r²SCAN run on Zn3GaB6PO12 (R3m, No. 160) finished: average LO phonon energy = 85 meV
r²SCAN run on CaSiAs2 (I-42d, No. 122) finished: average LO phonon energy = 18 meV
r²SCAN run on LaOS (Cmce, No. 64) finished: average LO phonon energy = 46 meV
r2SCAN+rVV10 and r2SCAN run on rhombohedral perovskite caesium germanium chloride finished: average LO phonon energy = 25 meV
r²SCAN run on Sr2PN3 (Cmce, No. 64) finished: average LO phonon energy = 61 meV
r²SCAN run on defect chalcopyrite zinc aluminum selenide finished: average LO phonon energy = 37 meV
r²SCAN run on Mg3NF3 (Pm-3m, No. 221) finished: average LO phonon energy = 73 meV
r²SCAN run on Bi3NF6 (Pbcm, No. 57) finished: average LO phonon energy = 44 meV
r²SCAN run on delta-zinc dicyanoaurate(I) finished: average LO phonon energy = 30 meV
r²SCAN run on KY2CuS4 (Cmcm, No. 63) finished: average LO phonon energy = 35 meV
r²SCAN run on NaNbSe2 (P63/mmc) finished: average LO phonon energy = 25 meV
r2SCAN+rVV10 and r2SCAN run on BaTaNbS6 (P3, No. 143) finished: average LO phonon energy = 24 meV
r²SCAN run on Al2Se3 (aluminium selenide) (Cc, No. 9) finished: average LO phonon energy = 34 meV
r²SCAN run on Ca2SiS4 (calcium thiosilicate) (Pnma, No. 62) finished: average LO phonon energy = 41 meV
r²SCAN run on BeSnAsP (Cc, No. 9) finished: average LO phonon energy = 36 meV
r²SCAN run on type-I clathrate elemental silicon finished: average LO phonon energy = 37 meV